Calculated properties

HSE06 gives a (10-10) film of YbAuSb (about 8 Å thick, with Pd for the outermost Au) a calculated Eg of 0.0 eV. LDA+SOC gives La4AsPTe2 [Pmm2, #25] a calculated Eg of 0.0 eV.